First-principles data

With HSE06 ΔSCF on r2SCAN geometries, we obtain for an O atom (neighbours Zn at 1.95 Å (which has 3 O), Zn at 1.98 Å (4 O), Zn at 2.10 Å (3 O), In at 2.22 Å (6 O), Zn at 2.41 Å (4 O); 2.23 Å from the defect) at an O vacancy with one H 3.7 Å away (charge -1; as H on metal; the missing O was bonded to 4 Zn; the metals nearest to the vacant site are Zn at 1.3 Å, Zn at 1.7 Å, Zn at 1.7 Å, Zn at 2.8 Å and In at 3.3 Å) in amorphous In-Zn oxide (In:Zn = 1:3) (remark: not checked against measurements; a learned potential made the glass; it may ionize in a larger cell; metals trap two of the electrons, and in HSE06 such forms are almost never as stable as charge +1; includes a lasting rearrangement of the glass; without the cell's charged background, about 0.2 eV higher per unit of positive charge) an O 1s XPS binding energy shift vs. the mean over O atoms in the defect-free film of -0.61 eV.
Calculations on Na_Cu-Zn_Cu in cuprite (Cu2O) (charge +1, atom: O with 1 Zn at 1.83 Å, 2 Cu at 1.83 Å and 1 Na at 2.12 Å, 1.8 Å from the defect) with PBEsol ΔSCF on r2SCAN geometries (remark: such values missed their lab check) yield a ΔBE(O 1s) vs. defect-free bulk of -0.02 eV.
Calculations on an O atom (in C9H17N2O3Zr; bonded to H and O; accepting an H bond from O, donating an H bond to O) of the adsorbed product of the step O-Zr(C5H5)(NMe2)2* + O3 → O-Zr(C5H5)(NMe2)(NMeCH2-OOOH)* (earlier: ZrCp(NMe2)3 binds at O-H and loses NMe2 as HNMe2) on hydroxylated monoclinic ZrO2(-111), with 4.5 bridging OH per nm² (coverage 0.75 per nm²) with r2SCAN ΔSCF on r2SCAN+rVV10 geometries (remark: not checked against measurements; the product may have lower forms; less sure, as electrons probably drifted into a level that the hole pulls down) yield an O 1s binding energy shift relative to O bonded to O in gas-phase O3 of -3.36 eV and a core-hole relaxation part of ΔE_B(O 1s) w.r.t. O bound to a neighbouring O in gas-phase O3 of -2.22 eV.
Calculations on an O atom (neighbours Ga at 1.85 Å (which has 4 O), Ga at 1.89 Å (5 O), Ga at 1.94 Å (5 O); 2.37 Å from the defect) at an O vacancy with one H 4.3 Å away (charge +1; as H on metal; the missing O was bonded to 1 In and 2 Ga; the metals nearest to the vacant site are Ga at 1.9 Å, In at 2.0 Å, Ga at 2.3 Å, In at 2.9 Å and Ga at 3.5 Å) in a-InGaO (In:Ga = 1:2) with LAK ΔSCF on r2SCAN geometries (remark: not checked against measurements; a learned potential made the glass; without the cell's charged background, about 0.2 eV higher per unit of positive charge) yield an O 1s XPS binding energy shift vs. the mean over O atoms in the defect-free film of -0.18 eV.